Computed values

transition-state theory on optB88-vdW//r2SCAN+rVV10 (no better than guessing on published processes) gives the initial uptake of (ethylcyclopentadienyl)(pyrrolyl)ruthenium after the inhibitor (dimethylamino)trimethylsilane (100 Pa; a full layer wherever it stays) on bare Cu(111) against SiOCH (modelled by methylated amorphous SiO₂ with 2.8 Si-CH₃ and 1.4 OH per nm²) (precursor at 10 Pa) (remark: r2SCAN+rVV10 missed its lab check on sticking probabilities; first steps on ideal surfaces, not a film's selectivity; one patch of a glass that a learned potential made; the limits are for a further step that takes 1 s or no time; the slab may have a lower form; this approach missed its lab check on selectivity; uptake on Cu(111) may be too high; uptake on SiOCH is rough) a lower limit of log10 of the uptake-rate ratio Cu(111)/SiOCH at 150 °C of 7.6, a lower limit of log10 of the uptake-rate ratio Cu(111)/SiOCH at 250 °C of 4.4, a lower limit of log10 of the uptake-rate ratio Cu(111)/SiOCH at 350 °C of 3.2, an upper estimate of log10 of the uptake rate on Cu(111) relative to SiOCH at 150 °C of 14.7, an upper estimate of log10 of the uptake rate on Cu(111) relative to SiOCH at 250 °C of 8.4 and an upper estimate of log10 of the uptake rate on Cu(111) relative to SiOCH at 350 °C of 6.4.